Calculated properties

Q: What does LDA on r2SCAN+rVV10 geometries give for a free-standing rutile (P42/mnm) TiO2(101) slab with 4 cation layers (pristine surface) (remark: not checked against measurements; these methods wrongly put other TiO2 phases below rutile)?
A: The energy relative to the bulk rutile (P42/mnm) phase is 521.9 meV per cation.